DFT results

| Crystal | Space group | Functional | Result |
|---|---|---|---|
| CsRh5Se8 | C2/m | HSE | calculated band gap 0.81 eV |
| NiFe3V2(PO4)6 | P1 | r2SCAN+U | elastic constant (C11) 189 GPa; elastic constant (C12) 134 GPa; elastic constant (C13) 125 GPa; elastic constant (C22) 212 GPa; elastic constant (C23) 135 GPa; elastic constant (C33) 223 GPa |
| Ge(IO3)4 | P-1 | r2SCAN+rVV10 | electron effective mass 1.20 electron masses |
| MgV2O6 | Amm2 | r²SCAN | bulk modulus 68 GPa |
| AgGaSiO4 | I-4 | r²SCAN | electron effective mass 0.41 electron masses |
| LaMg3Ni8 | R3m | r²SCAN | plasma frequency 2.57 eV; rms Fermi velocity 2.11 ×10⁵ m/s; resistivity times mean free path 18.7 ×10⁻¹⁶ Ω m²; lowest plasma frequency 1.75 eV; highest plasma frequency 2.89 eV; resistivity times mean free path along best axis 15.6 ×10⁻¹⁶ Ω m² |
| Hf2ZrPt9 | P4/mmm | r²SCAN | plasma frequency 2.27 eV; rms Fermi velocity 7.85 ×10⁵ m/s; resistivity times mean free path 81.1 ×10⁻¹⁶ Ω m²; lowest plasma frequency 2.25 eV; highest plasma frequency 2.28 eV; resistivity times mean free path along best axis 80.9 ×10⁻¹⁶ Ω m² |
| C20H36N2O4 | P-1 | r²SCAN | r2SCAN gap without the coupling 3.45 eV |
| ZrCr2Al4 | I4/mmm | r²SCAN | bulk modulus 106 GPa |
| Y3Ni11Ge4 | P63/mmc | r²SCAN | volume 14.0 Å³ per atom |
| RaAu2O4 | I41/a | r²SCAN | electron mass (in the ab plane) 15 m_e; electron mass (along c) 4.4 m_e |
| ZrAl2Si | I-4m2 | r²SCAN | interband ε2 (0.5 eV) 11; interband ε2 (0.75 eV) 15; interband ε2 (1 eV) 31; interband ε2 (1.25 eV) 34; interband ε2 (1.5 eV) 26; interband ε2 (2 eV) 28 |